interstitial O beneath the Si-terminated (10-11) surface of hexagonal MoSi₂, 4 O* per cell, areal density 5.6 nm⁻², weakest-binding one moved to its minimum-energy site 2.15–4.3 Å under the surface, other O* staying adsorbed / rev-vdW-DF2 (remark: this method missed its lab check on pure metals) / energy relative to O on the surface 3.19 eV